Computed values

compound, symmetry, case, theory, remark, result
Cu3Au3Zn, P63/m, -, r²SCAN, -, Vzz at the Au nucleus -4.52 ×10²¹ V/m²; EFG asymmetry (Au) 0.39
monoclinic barium carbonate, P21/m, T = 300 K, r²SCAN, -, phonon frequency below which 90% of the heat is carried 117 1/cm
zircon (ZrSiO4), -, La_Zr-La_Zr pair, r²SCAN, the host may rearrange around La_Zr–La_Zr(+1), (+1/0) level relative to the valence band maximum -0.13 eV
La6IrP2S3, C2/m, 193Ir Mössbauer spectrum, r2SCAN+rVV10, -, iridium quadrupole splitting Δ 2.84 mm/s; Vzz at the Ir nucleus 17.4 ×10²¹ V/m²; EFG asymmetry (Ir) 0.62